Calculated properties

[HSE06] GaIr₂Zn₂ (P4/mbm), substitutional tin on the zinc site, 1 in 12: ΔE_sub = 0.42 eV
[LDA] Co₂FeNiSe₆ (R3), substitutional cadmium on the cobalt site (site 1 of 2), 1 in 6 (remark: doubtful: it includes the strain energy of another functional's geometry): ΔE_sub = 1.16 eV
[r²SCAN] Pt₃Si (C2/m), substitutional arsenic on the silicon site, 1 in 8: ΔE_sub = 1.81 eV
[HSE06] NaP₂S₆Sb (P2₁), substitutional germanium on the phosphorus site (site 1 of 2), 1 in 8: ΔE_sub = 1.25 eV
[r²SCAN] Al₂As₃Ga₃P₂ (C2), substitutional tin on the gallium site (next to 3 As and 1 P), 1 in 9: ΔE_sub = 1.97 eV
[r2SCAN+rVV10] CoHfSi (Pnma), substitutional bismuth on the cobalt site, 1 in 8: ΔE_sub = 4.26 eV
[HSE06] BiO₆ScZn₂ (R3), substitutional gold on the zinc site (site 2 of 2), 1 in 8 (remark: doubtful: it includes the strain energy of another functional's geometry): ΔE_sub = 5.20 eV
[rVV10] laitakarite (Bi₄Se₃), substitutional vanadium on the bismuth site (3-fold site), 1 in 16 (remark: doubtful): ΔE_sub = 2.16 eV